1. F6PdSr (R-3, no. 148): HSE06 hybrid DFT calculated maximum gap around the Fermi energy 4.697 eV, calculated energy gap between occupied and unoccupied states 4.697 eV
2. Sb5ScSe6Te3 (Cm, no. 8): r2SCAN+D3(BJ) enthalpy of formation -0.51 eV/atom
3. (110)-oriented As4NiPdSr2 surface (Amm2, no. 38), 7.8 Å thick film: DFT (PBEsol) near-Fermi-level density of states (DOS, window half-width ≈ 0.2 eV) 0.486 states/eV per atom
4. Zr4NbZn5 (P4/mmm), (110) surface, 4.8 Å film: HSEsol near-Fermi-level density of states (DOS, window half-width ≈ 0.2 eV) 0.785 states/eV per atom
5. (110)-oriented GaSc3Zn2 surface (P4/mmm, no. 123), 9.3 Å thick film: HSE06 hybrid DFT calculated VBM–CBM gap 0.00 eV
6. chalcopyrite AgAlS2 (I-42d), Na substituting for Ag, 1 in 10: r2SCAN+D3(BJ) (remark: doubtful: it includes the strain energy of another functional's geometry) energy of substitution -1.96 eV
7. (001)-oriented Ca2LaO6Sb surface (P21/c, no. 14), 16.5 Å thick film: HISS+SOC (remark: doubtful: it includes the strain energy of another functional's geometry) surface energy γ 1.38 J/m²
8. (010)-oriented Pd5Se4 surface (P21/c, no. 14), 9.2 Å thick film: r2SCAN meta-GGA work function Φ 5.10 eV
9. Ag2GeMgTe4 (I-42m, no. 121): TASK calculated maximum gap around the Fermi energy 0.986 eV, calculated energy gap between occupied and unoccupied states 0.762 eV
10. (10-10)-oriented As2In3P surface (P-3m1, no. 164), 10.2 Å thick film: r2SCAN meta-GGA work function Φ 4.64 eV
11. Hf3Pt4Si4 (C2/m), Sb substituting for Si (next to 3 Hf and 6 Pt), 1 in 12: HSE06 hybrid DFT near-Fermi-level density of states (DOS, window half-width ≈ 0.4 eV) 0.238 states/eV per atom
12. AlS3Y4 (Cmmm, no. 65), neutral Va_Y center (next to 2 Al and 4 S), 32-atom cell, μ_i = μ_i(pure element): HSE06 hybrid DFT (remark: doubtful: it includes the strain energy of another functional's geometry) E_f 2.36 eV
13. CGe3Si8 (P3m1, no. 156), Sn_Si center (site 5 of 8), 1 of 32 replaced: GFN1-xTB (tight binding) calculated energy gap between occupied and unoccupied states 0.106 eV
14. (10-10)-oriented Al3Cu3Ni2 surface (P-62m, no. 189), 16.8 Å thick film: DFT-LDA calculated VBM–CBM gap 0.00 eV
15. (11-20)-oriented Al2NiSr surface (R3m, no. 160), 4.2 Å thick film: r2SCAN meta-GGA (remark: doubtful) near-Fermi-level density of states (DOS, window half-width ≈ 0.2 eV) 0.828 states/eV per atom
16. Ag4Cu (C2/c): PET-MAD-S 1.6 (machine-learned potential) volume per atom 16.3 Å³/atom
17. (110)-oriented FeIn4Ir5 surface (P4/mmm, no. 123), 8.5 Å thick film: HSE06 hybrid DFT calculated VBM–CBM gap 0.00 eV
18. NiRuSi (P3m1, no. 156), Pt_Ru center (next to 5 Ni, 3 Ru and 6 Si), doped with 16.7% platinum: optPBE-vdW near-Fermi-level density of states (DOS, window half-width ≈ 0.4 eV) 0.595 states/eV per atom
19. 1T-tantalum disulfide, Pt_Ta center, 1 of 9 replaced: HSE06 hybrid DFT near-Fermi-level density of states (DOS, window half-width ≈ 0.4 eV) 0.336 states/eV per atom
20. Au3Ag8 (C2/m): AM05 (remark: doubtful: it includes the strain energy of another functional's geometry) enthalpy of formation -0.04 eV/atom
21. (101)-oriented Au4Cu surface (I4/mmm, no. 139), 11.3 Å thick film: SOGGA near-Fermi-level density of states (DOS, window half-width ≈ 0.2 eV) 0.307 states/eV per atom
22. (010)-oriented HfIn2 surface (Cmmm, no. 65), 13.5 Å thick film: DFT (PBEsol) work function Φ 3.96 eV
23. (100)-oriented In2PtSc surface (I4/mmm, no. 139), 9.0 Å thick film: r2SCAN meta-GGA mean distance to the closest neighbouring atom 2.834 Å, film thickness measured between the outermost atomic centers 7.516 Å, closest atom–atom distance 2.644 Å
24. Hf4SSe9Ti (Cm, no. 8), two-dimensional crystal, 2 layers thick: HSE06+D3 ionization energy 6.01 eV
25. zinc diarsenide (ZnAs2) (P43212, no. 96), (001) surface plane, 19.3 Å thick film: r2SCAN meta-GGA ionization energy 4.90 eV
26. Ba5In4Mg4 (P-1, no. 2), neutral Va_Ba center (4-fold site), supercell of 26 atoms: r2SCAN meta-GGA near-Fermi-level density of states (DOS, window half-width ≈ 0.4 eV) 0.750 states/eV per atom
27. Y2MnS4 (Fd-3m): DFT (PBEsol) enthalpy of formation -1.66 eV/atom
28. Mo3Ir (Pm-3n): PBEsol+DMFT largest screened d-shell local moment in the paramagnetic phase 0.113 μ_B, largest equal-time local magnetic moment of any d shell 1.768 μ_B
29. (100)-oriented Al3Ti2 surface (I4/mmm, no. 139), 4.2 Å thick film: DFT (PBEsol) near-Fermi-level density of states (DOS, window half-width ≈ 0.2 eV) 1.072 states/eV per atom
30. fluorite-type cobalt disilicide, Sb_Co center, 1 of 8 replaced: MACE-MPA-0 (machine-learned potential) energy of substitution 4.61 eV
31. Sr3SeTe2 (Immm), (001) surface, 6.9 Å film: mBEEF (remark: doubtful: it includes the strain energy of another functional's geometry) surface energy γ 0.61 J/m²
32. (100)-oriented AgSn surface (I4/m, no. 87), 15.9 Å thick film: r2SCAN meta-GGA near-Fermi-level density of states (DOS, window half-width ≈ 0.2 eV) 0.401 states/eV per atom